Calculated properties

formula & space group & case & theory & remark & enthalpy relative to the Pm-3m structure [meV/atom] \\
\hline
orthorhombic BaTiO3 & - & under an applied pressure of 4 GPa & PW91 & - & -5.69 \\
trigonal Te & No. 154 & under an applied pressure of 4 GPa & WC & doubtful: it includes the strain energy of another functional's geometry & -0.72 \\
SrZrO3 & P4mm & at 5 GPa & rigid-ion Morse (force field) & - & 0.00 \\
tetragonal SrSnO3 & - & under an applied pressure of 7.5 GPa & PBEsol & doubtful: it includes the strain energy of another functional's geometry & -42.15 \\